With r²SCAN+rVV10, we obtain for Ir (111)/ZrSiO4 (100) (zircon structure) an interfacial distance of 2.00 angstrom.
Calculations on Co (0001)/TiC (110) (rock salt structure) with r²SCAN+rVV10 yield an interfacial distance of 1.51 angstrom.
With r²SCAN+rVV10, we obtain for Ag (001)/LiTaO3 (10−10) (lithium niobate structure) an interfacial distance of 1.97 angstrom.
With r²SCAN+rVV10, we obtain for V (110)/Al-terminated LiAlO2 (101) (γ-LiAlO2 structure) an interfacial distance of 1.55 angstrom.
With r²SCAN+rVV10, we obtain for Ni(001) on ZrSiO4(101) (zircon structure) an interfacial distance of 1.90 angstrom.
Calculations on Ce (001)/Sr-terminated SrZrO3 (101) (orthorhombic perovskite structure) with r²SCAN+rVV10 yield an interfacial distance of 2.72 angstrom.
Calculations on Al (111)/MgO (110) (rock salt structure) with r²SCAN+rVV10 yield an interfacial distance of 2.25 angstrom.
With r²SCAN+rVV10, we obtain for Ru (0001)/MgWO4 (010) (wolframite structure) an interfacial distance of 2.04 angstrom.